formula	case	theory	Bader charge of the Ag atom in charge state +4 [e]	Bader charge of the Ag atom in charge state 0 [e]	Bader charge of the Ag atom in charge state -1 [e]	Bader charge of the Ag atom in charge state -2 [e]	Bader charge of the Ag atom in charge state -3 [e]	Bader charge of the Ag atom in charge state -4 [e]
ferroelectric LiTaO3	Ag atom occupying a Ta lattice site (Ag_Ta)	DFT-r2SCAN	1.38	1.61	1.47	1.33	1.09	0.73